DFT results

Ba4OF6 [P42/nmc] by r2SCAN+rVV10 → E_f -3.93 eV/atom